We ran PET-MAD-S 1.6 (machine-learned potential) on HfTiN in Cmmm (remark: without LO-TO splitting) and found that its maximum zone-center phonon frequency (no LO-TO splitting) is 600 cm⁻¹.

We ran MACE-MPA-0 (machine-learned potential) on Ba2LaSbO6 in C2/m, No. 12 (remark: without LO-TO splitting) and found that its maximum zone-center phonon frequency (no LO-TO splitting) is 682 cm⁻¹.

When AgCu2AuSn2 in I4mm, No. 107 is calculated with PET-OMAD-S (machine-learned potential) (remark: without LO-TO splitting), the maximum zone-center phonon frequency (no LO-TO splitting) is 182 cm⁻¹.

When ZrTi2NbN4 in R3m, No. 160 is calculated with PBEsol (remark: without LO-TO splitting), the maximum zone-center phonon frequency (no LO-TO splitting) is 575 cm⁻¹.